First-principles data

1. (100) Ag₂MgGeSe₄ surface (I4̄, #82), slab: large: the study of adsorption in HSE06+D4 (starting from r²SCAN+rVV10's structures) (remark: at this coverage) energy of adsorption of hydrogen from D4-corrected HSE06 0.69 eV
2. (0001) α-Si₃N₄ surface: r²SCAN+rVV10 EA (semi-local DFT) 1.75 eV, ionization energy (IE) calculated with a semilocal XC functional 7.06 eV; vs measured: Si3N4 (amorphous): electron affinity 2.1 eV
3. Mg₂GaSbN₄ (Pc, #7): HSE06 net spin moment 0.0 μ_B/atom
4. Zn2SnGeP4 (I-4), (110) surface: HSE06, as a correction to r²SCAN+rVV10 (remark: about 0.4 eV less on a face of like energy) HSE06-calculated ionization energy (IE) 5.65 eV, EA (HSE06) 3.75 eV